First-principles data

Formula  Space group  System  measured  Method  Remark  Magnetic moment [μB per atom]
DyAgCu4  F-43m  +2% biaxial strain in the (111) plane  unstrained DyAgCu4 (AuBe5 type, F-43m): saturation moment per atom = 1.47 μB (polycrystal, 4.2 K, extrapolated to infinite field, Faraday magnetization)  OFR2  -  0.8
Cs2InCrI6  Fm-3m  -  -  MVS  not the ground state  0.3
NbFe2Ni5  I4/mmm  -  -  rev-vdW-DF2  -  0.8
Ba2CoZnSe6  Fm-3m  -  -  r2SCAN  -  0.1